Calculated properties

P on Si's site near the interface of SiO2 on Si3N4, 0.9 Å into the amorphous SiO2 from interface 2, at a site bonded to 1 N + 3 O by HSE (remark: one site in one model) => total spin moment in charge state +1 0.00 μB, nearest-neighbour distance of the P atom (P–O), q = +1 1.540 Å, intrinsic atomic orbital charge, P atom, q = +1 2.13 e